Simulation summary

We ran r2SCAN+SOC on conduction electrons in monoclinic Br2O5Sb4 (#14) and found that its highest power factor normalised by the relaxation time at 600 K is 19 ×10¹⁰ W/(m K² s).

We ran r2SCAN+rVV10 on trigonal AgBa3S9U2 (#156) and found that its cell volume per atom is 26.7 Å³/atom.